{"compound": "WMo3S8", "space_group": "Imm2", "system": "-3% uniaxial strain along [001]", "method": "GFN1-xTB (tight binding)", "remark": "doubtful: it relaxed to a cell whose proportions differ from the given one's by over 8%", "calculated band gap [eV]": 1.2}
{"compound": "SnO2", "space_group": "C2/c", "method": "DFT-PBE", "calculated band gap [eV]": 1.2, "measured": "SnO2 (tetragonal): band gap = 3.6 eV (bulk value)"}
{"compound": "Hf3TiO8", "space_group": "Pmm2", "method": "DFT (LDA)", "calculated band gap [eV]": 2.6}
{"compound": "MgNiTi2O6", "space_group": "R3", "system": "P = 7.5 GPa", "method": "DFT-HSE06", "calculated band gap [eV]": 4.2}